We ran HSE06 hybrid DFT on ordered MgS<sub>0.75</sub>Te<sub>0.25</sub> (space group P-4m2) and found that its onset energy of strong light absorption (abs. coeff. 10/μm) is 4.871 eV, its reflectivity at 589 nm is 12.91 %, its refractive index at 589 nm is 2.121, its imaginary refractive index (589 nm) is 0.000, its refractive index at 193 nm is 2.709 and its imaginary refractive index (193 nm) is 1.470.
When Co<sub>4</sub>NiAl<sub>3</sub> (space group Cmmm) is calculated with GGA-PBEsol, the net magnetization is 0.2 μB per atom.
When AgCuF<sub>6</sub> (space group C2) is calculated with r2SCAN meta-GGA, the a-axis lattice constant is 4.863 Å, the b is 8.420 Å, the c lattice constant is 4.693 Å, the ρ<sub>calc</sub> is 4.933 g/cm3 and the mean NN distance is 1.904 Å.
When the neutral point defect Se<sub>Au</sub> in K<sub>3</sub>AuSe<sub>2</sub> (space group R-3c) (24-atom simulation cell, with respect to the elemental phases) is calculated with r2SCAN meta-GGA, the defect formation energy is 1.0 eV.
When the neutral point defect Va<sub>Sn</sub> in Al<sub>2</sub>SnO<sub>5</sub> (space group Cmcm) (48-atom simulation cell, with respect to the elemental phases) is calculated with HSE06 hybrid DFT, the defect formation energy is 11.3 eV.
We ran DFT-LDA on a nanosheet of SbS<sub>2</sub> (space group C2/m) (number of layers: 2) and found that its theoretical electronic band gap is 1.2 eV.
We ran GGA-PBEsol on ZrVCo (space group Imma) and found that its electronic density of states near the Fermi level (within about 0.4 eV) is 1.117 states/eV per atom.
We ran r2SCAN meta-GGA on the Cu<sub>8</sub>In (100) surface (space group I4/mmm) (7.8 Å thick film) (remark: doubtful) and found that its electronic density of states near the Fermi level (within about 0.2 eV) is 0.267 states/eV per atom.